DFT results

DD-RSH-CAM run on cuprite (Cu2O), arsenic interstitial defect (As_i) (remark: this charge state isn't settled) finished: d_NN(As–Cu) at q = +2 = 2.33 Å